{"compound": "NiCo3Ir4Zr4Hf4", "space_group": "No. 215", "method": "HSE12s", "remark": "not the ground state; doubtful: it includes the strain energy of another functional's geometry", "alloy formation enthalpy from the F-43m parent compounds HfZrIrCo and HfZrIrNi [meV per atom]": 0.731}